Compound; Symmetry; System; Method; Remark; Result
Ni5CuGa4; #123; -2.4% biaxial strain in the (001) plane; r²SCAN; doubtful; E(ε) − E(0) 3.387 meV per atom
Hf3Zr3PdSb2; #189; +1.5% biaxial strain in the (0001) plane; OFR2; doubtful; E(ε) − E(0) 6.657 meV per atom
SrRu2O6; #162; +1.5% biaxial strain in the (11-20) plane; PET-OMAD-S+D3(BJ) (machine-learned potential); -; "E(ε) − E(0) 2.028 meV per atom; half-trace of the in-plane stress tensor (compression negative) 1.738 GPa"
Co4NiCu5; Cm; +2.4% biaxial strain in the (100) plane; EAM (force field); -; "E(ε) − E(0) 9.109 meV per atom; half-trace of the in-plane stress tensor (compression negative) 4.913 GPa"